DFT results

TaSe (#166) by r2SCAN+rVV10 -> interband ε2 (3 eV) 14, interband ε2 (5 eV) 11
AlRu₂Ge (#225) by DFT-r2SCAN -> interband ε2 (3 eV) 16, interband ε2 (5 eV) 5.5
Ga₄AuPt₃Y₂ (#115) by DFT-r2SCAN -> interband ε2 (3 eV) 7.2, interband ε2 (5 eV) 7.3
BiY₈As₃Te₄ (#166) by r2SCAN+rVV10 -> interband ε2 (0.5 eV) 14, interband ε2 (0.75 eV) 5.6, interband ε2 (1 eV) 7.1, interband ε2 (1.25 eV) 4.9, interband ε2 (1.5 eV) 3.2, interband ε2 (2 eV) 4.9